Computed values

SrPbZrTiO6 (Pmm2); PBE (remark: doubtful: the cell and its end members may not have kept one structure); energy of mixing from Pb2ZrTiO6 and Sr2ZrTiO6 in the P4mm structure: 2.366 meV/atom